First-principles data

A (001)-oriented surface of NbHf2N3 (space group Immm) (19.0 Å thick layer) was studied in DFT-PBE, where its work function equals 3.06 eV.
Within DFT-PBE, a neutral Si vacancy (site 2 of 4) in TiNbSi4 (space group Amm2) (30-atom cell) is found to have a density of states within about 0.4 eV of the Fermi level of 0.339 states/eV per atom.
Within DFT-PBE, a (110)-oriented surface of half-Heusler NiTiSi (7.9 Å thick layer) is found to have an electron affinity of 3.96 eV.
A (001)-cut slab of Mo2W (around 13 Å thick, {110} surface in the parent cubic setting, substitutional Co on the outermost Mo sites) was studied in DFT-PBEsol, where its mean distance to the nearest neighbour equals 2.514 Å, its height between the outermost atoms equals 10.34 Å and its distance from a replaced site to the nearest atom of the rest of the film equals 2.416 Å.
Within rev-vdW-DF2, the Ta_Hf defect (site 1 of 2) in ZrHfN2 (space group P-3m1) (16.7% Ta-doped) is found to have a density of states within about 0.4 eV of the Fermi level of 0.326 states/eV per atom.
Within DFT-PBE, a (100) film of Pt2Pd3 (about 8 Å thick ({211} on the underlying cubic axes), with Zn for the outermost Pd) is found to have a mean distance to the nearest neighbour of 2.643 Å, a height between the outermost atoms of 6.806 Å and a distance from a replaced site to the nearest atom of the rest of the film of 2.597 Å.
Within DFT-PBE, the neutral Al_Sb defect in aluminium antimonide (space group P3m1) (36-atom supercell at +1% (0001) epitaxial strain) is found to have a mean outward shift of the defect site's first shell of neighbours of -0.082 Å and a largest shift of a host atom of 0.099 Å.
Sn2PdAu (space group P-3m1) was studied in PET-MAD-S 1.6 (machine-learned potential), where its volume equals 21.4 Å³/atom.